Q: What does PBEsol on HSE06 geometries give for the Lu_Hf-Lu_Hf complex in monoclinic HfO₂ (charge -1, spin 1/2, about C1 symmetry, nucleus: O with 2 Hf at 2.01 to 2.03 Å and 1 Lu at 2.25 Å, 2.79 Å from the atom with the most spin) (remark: this charge is never the stable one)?
A: The ¹⁷O hyperfine coupling (A_xx + A_yy + A_zz)/3 is -2.61 MHz, the axial component of the ¹⁷O hyperfine tensor, (A∥ − A_iso)/2 is -8.47 MHz, the ¹⁷O quadrupole coupling constant is 1.15 MHz and the Voronoi spin population of the atom is 0.053 electrons.